Task: estimate the DFT-r2SCAN result for an O atom (bonded to 1 In and 3 Zn; 3.91 Å from the defect) at interstitial H (charge -1; as H on metal; nearest metals Zn at 1.8 Å, Zn at 1.9 Å, In at 2.1 Å, Zn at 2.9 Å and Zn at 3.0 Å) in In-Zn-O in the amorphous phase (In:Zn at. ratio 1:3) (remark: such values missed their lab check; a learned potential made the glass; usually not the lowest form at this charge).
Answer: quadrupole coupling C_Q of ¹⁷O 3.49 MHz and field-gradient asymmetry η 0.82